r2SCAN+rVV10 gives GaAlSeS in P3m1 (-3% biaxial strain in the (0001) plane) an E(ε) − E(0) of 18.87 meV/atom and a mean in-plane stress σ_∥ (positive = tensile) of -4.539 GPa.

PET-OMat-S (machine-learned potential) predicts that hexagonal In1 Pt5 in P-62m, No. 189 (-0.8% biaxial strain in the (0001) plane) has an E(ε) − E(0) of 1.757 meV/atom and a mean in-plane stress σ_∥ (positive = tensile) of -2.195 GPa.

rVV10 predicts that chalcopyrite CuBSe2 (+1% biaxial strain in the (001) plane) has an E(ε) − E(0) of 1.286 meV/atom and a mean in-plane stress σ_∥ (positive = tensile) of 1.166 GPa.

r2SCAN predicts that monoclinic As1 Ru1 Te1 in P2_1/c, No. 14 (+3.6% shear strain between [100] and [010]) has an E(ε) − E(0) of 8.418 meV/atom and a shear stress σ_s of 3.752 GPa.

PBEsol predicts that tetragonal Ca1 Cl8 Sr1 Zn2 in I-4, No. 82 (+5.4% shear strain between [001] and [110]) has an E(ε) − E(0) of 2.777 meV/atom and a shear stress σ_s of 0.689 GPa.

PBEsol predicts that monoclinic Al3 Ga1 N4 in C2/m, No. 12 (-1.5% biaxial strain in the (001) plane, other dimensions held) has an E(ε) − E(0) of 8.518 meV/atom and a mean in-plane stress σ_∥ (positive = tensile) of -10.45 GPa.

r2SCAN gives ZnS in P3m1 (-0.5% biaxial strain in the (10-10) plane) an E(ε) − E(0) of 0.434 meV/atom and a mean in-plane stress σ_∥ (positive = tensile) of -0.714 GPa.

PBEsol gives chalcopyrite ZnGeSb2 (+3% biaxial strain in the (001) plane) an E(ε) − E(0) of 11.62 meV/atom and a mean in-plane stress σ_∥ (positive = tensile) of 2.123 GPa.

PET-OMAD-S (machine-learned potential) gives Pt2Cu5Ni in I4/mmm (+2% biaxial strain in the (100) plane) an E(ε) − E(0) of 9.132 meV/atom and a mean in-plane stress σ_∥ (positive = tensile) of 5.868 GPa.

SevenNet-0+D3(BJ) (machine-learned potential) predicts that Be2Sn2P3As in C2 (+1.2% biaxial strain in the (001) plane) has an E(ε) − E(0) of 1.809 meV/atom and a mean in-plane stress σ_∥ (positive = tensile) of 1.217 GPa.

N12 gives In4As3Sb in R3m (-0.5% biaxial strain in the (0001) plane) an E(ε) − E(0) of 0.537 meV/atom and a mean in-plane stress σ_∥ (positive = tensile) of -0.538 GPa.

WC predicts that AgCu5 in P4/mmm (-1.5% uniaxial strain along [110]) (remark: doubtful: the k-mesh, or the interpolation on it, may be too coarse) has an E(ε) − E(0) of 1.096 meV/atom and an axial stress under uniaxial loading (tensile positive) of -1.204 GPa.

r2SCAN+D3(BJ) predicts that rhombohedral Ga1 In3 Se4 in R3m, No. 160 (+0.8% uniaxial strain along [11-20]) has an E(ε) − E(0) of 0.363 meV/atom and an axial stress under uniaxial loading (tensile positive) of 0.511 GPa.

PBEsol+SOC predicts that cubic aluminum arsenide (+3% shear strain between [001] and [110]) has an E(ε) − E(0) of 3.301 meV/atom and a shear stress σ_s of 1.538 GPa.

PET-OMat-S (machine-learned potential) gives tetragonal Co1 Mn2 Zn1 in P4mm, No. 99 (+0.75% biaxial strain in the (100) plane) an E(ε) − E(0) of -0.833 meV/atom and a mean in-plane stress σ_∥ (positive = tensile) of 0.664 GPa.

MACE-MPA-0 (machine-learned potential) predicts that epsilon1-copper germanide in Pmmn, No. 59 (-0.5% uniaxial strain along [001]) has an E(ε) − E(0) of 0.108 meV/atom and an axial stress under uniaxial loading (tensile positive) of -0.552 GPa.

SevenNet-0 (machine-learned potential) gives titanite-type CaGe2O5 in C2/c, No. 15 (-2% biaxial strain in the (001) plane) an E(ε) − E(0) of 7.068 meV/atom and a mean in-plane stress σ_∥ (positive = tensile) of -4.924 GPa.

PET-OMat-S (machine-learned potential) predicts that monoclinic K3 S1 Sc3 Se2 Te3 in Cm, No. 8 (+1.6% uniaxial strain along [100]) has an E(ε) − E(0) of 1.251 meV/atom and an axial stress under uniaxial loading (tensile positive) of 0.866 GPa.

rVV10 gives trigonal beryllium sulfide in P-3m1, No. 164 (-2% biaxial strain in the (0001) plane) an E(ε) − E(0) of 9.299 meV/atom and a mean in-plane stress σ_∥ (positive = tensile) of -4.561 GPa.

PET-MAD-S 1.6+D3(BJ) (machine-learned potential) predicts that orthorhombic Al3 As1 P2 in Imm2, No. 44 (+1% biaxial strain in the (100) plane) has an E(ε) − E(0) of 2.101 meV/atom and a mean in-plane stress σ_∥ (positive = tensile) of 1.604 GPa.

r2SCAN gives tetragonal magnesium selenide in P4_2/mnm, No. 136 (+1.12% shear strain between [001] and [110]) an E(ε) − E(0) of 0.158 meV/atom and a shear stress σ_s of 0.168 GPa.

LAK gives GaAlB2N4 in R3m (+1% biaxial strain in the (0001) plane, other dimensions held) an E(ε) − E(0) of 2.363 meV/atom and a mean in-plane stress σ_∥ (positive = tensile) of 5.681 GPa.

PET-MAD-S 1.6 (machine-learned potential) predicts that hexagonal C3 Si2 Ti1 in P6_3mc, No. 186 (+3% uniaxial strain along [0001]) has an E(ε) − E(0) of 12.05 meV/atom and an axial stress under uniaxial loading (tensile positive) of 11.55 GPa.

PBEsol predicts that Ga4AlBN6 in R3 (-2% uniaxial strain along [0001]) has an E(ε) − E(0) of 4.617 meV/atom and an axial stress under uniaxial loading (tensile positive) of -7.194 GPa.

vdW-DF-cx predicts that rhombohedral Ga1 In4 P2 Sb3 in R3m, No. 160 (+0.8% biaxial strain in the (0001) plane) has an E(ε) − E(0) of 1.231 meV/atom and a mean in-plane stress σ_∥ (positive = tensile) of 0.789 GPa.

r2SCAN+D3(BJ) gives 1T-tin diselenide in P-3m1, No. 164 (+1.12% shear strain between [11-20] and [0001]) an E(ε) − E(0) of 0.093 meV/atom and a shear stress σ_s of 0.100 GPa.

non-SCC DFTB (tight binding) predicts that coesite (silica) (+1% biaxial strain in the (010) plane) has an E(ε) − E(0) of 1.684 meV/atom and a mean in-plane stress σ_∥ (positive = tensile) of 2.453 GPa.

PBEsol predicts that rhombohedral Mg1 O2 Zn1 in R-3m, No. 166 (-0.8% uniaxial strain along [0001]) has an E(ε) − E(0) of 0.646 meV/atom and an axial stress under uniaxial loading (tensile positive) of -2.192 GPa.

vdW-DF-C09 gives tetragonal HZO in I-4m2, No. 119 (+0.75% biaxial strain in the (001) plane) an E(ε) − E(0) of 1.286 meV/atom and a mean in-plane stress σ_∥ (positive = tensile) of 1.910 GPa.

LDA predicts that monoclinic Ag2 Ga2 S3 Te1 in C2, No. 5 (+1.5% biaxial strain in the (001) plane) has an E(ε) − E(0) of 2.475 meV/atom and a mean in-plane stress σ_∥ (positive = tensile) of 1.183 GPa.

PBEsol gives orthorhombic Al1 B2 N3 in Imm2, No. 44 (-1% uniaxial strain along [010]) an E(ε) − E(0) of 1.342 meV/atom and an axial stress under uniaxial loading (tensile positive) of -5.853 GPa.

PET-MAD-S 1.6 (machine-learned potential) predicts that zinc aluminate spinel in Fd-3m, No. 227 (-1.5% biaxial strain in the (001) plane, other dimensions held) has an E(ε) − E(0) of 5.991 meV/atom and a mean in-plane stress σ_∥ (positive = tensile) of -7.007 GPa.